Calculated properties

* low-density a-InGaZnO₄ model with ρ = 4.75 g·cm⁻³, Zn atom (bonded to 3 O; 3.21 Å from the defect) at an O vacancy holding one H (charge +1; as H on metal; the missing O was bonded to 1 In and 2 Ga; nearest metals In at 2.0 Å, Ga at 2.7 Å, Ga at 2.9 Å, Zn at 3.2 Å and Zn at 3.3 Å): r²SCAN (remark: such values missed their lab check; a learned potential made the glass; includes a lasting rearrangement of the glass) quadrupole coupling C_Q of ⁶⁷Zn 43.5 MHz, field-gradient asymmetry η 0.66